Computed values

- Cs$_3$LaF$_6$ (cesium lanthanum fluoride) (R$\bar{3}$, #148): r2SCAN cell volume per atom 27.9 Å³/atom
- ZrFe$_5$ intermetallic (P6/mmm, #191): r2SCAN cell volume per atom 13.9 Å³/atom
- Ag$_2$Mn$_3$O$_8$ (silver manganese oxide) (R3m, #160): r²SCAN+U cell volume per atom 12.0 Å³/atom
- Sr$_7$P$_2$N$_8$ (Cmce, #64): r2SCAN cell volume per atom 17.3 Å³/atom
- MoFeMg$_{2}$O$_{6}$ (R3): r²SCAN+U cell volume per atom 10.7 Å³/atom
- Y$_2$MgCo$_2$ intermetallic (P4/mbm, #127): r2SCAN cell volume per atom 21.0 Å³/atom
- Sr4LaRh12 (I-4m2): r2SCAN cell volume per atom 19.5 Å³/atom
- Ag1 Cd3 I5 Se1 (Cm): HSE06 cell volume per atom 41.3 Å³/atom
- EuUO$_3$ (europium uranium oxide) (Pnma, #62): r2SCAN cell volume per atom 15.8 Å³/atom
- Cs2InSbI6 (Fm-3m): r²SCAN+rVV10 cell volume per atom 46.3 Å³/atom
- Li$_2$CrMoO$_4$ (lithium chromium molybdenum oxide) (R$\bar{3}$m, #166): r²SCAN+U cell volume per atom 9.4 Å³/atom
- RbV2HS2 (P4/mmm): HSE06 cell volume per atom 18.6 Å³/atom
- TiMo4B15 (R3m): PBE cell volume per atom 8.4 Å³/atom
- Cs$_2$PdBr$_6$ (cesium palladium bromide) (Fm$\bar{3}$m, #225): PBE cell volume per atom 37.2 Å³/atom
- K2PbO2 (Cm): HSE06+D3 cell volume per atom 21.0 Å³/atom
- Th$_2$GeO$_6$ (Ccce, #68): r2SCAN cell volume per atom 13.4 Å³/atom
- Ti$_3$S$_2$Br$_4$ (Cm, #8): r2SCAN cell volume per atom 24.9 Å³/atom
- NpRh$_2$Al intermetallic (I4/mmm, #139): r2SCAN cell volume per atom 17.1 Å³/atom
- Fe6RhAs (I4/mmm): r2SCAN cell volume per atom 12.7 Å³/atom
- CsLuO$_2$ (cesium lutetium oxide) (P4/nmm, #129): r²SCAN+rVV10 cell volume per atom 20.4 Å³/atom
- BaCoMnS$_4$ (barium cobalt manganese sulfide) (I$\bar{4}$, #82): r2SCAN cell volume per atom 22.3 Å³/atom
- ScFeSi$_2$O$_7$ (C2, #5): r²SCAN+U cell volume per atom 11.1 Å³/atom
- NiMnF$_8$ (nickel manganese fluoride) (Imm2, #44): r2SCAN cell volume per atom 11.0 Å³/atom
- KAs$_2$Te (P2$_1$/m, #11): r²SCANh cell volume per atom 32.8 Å³/atom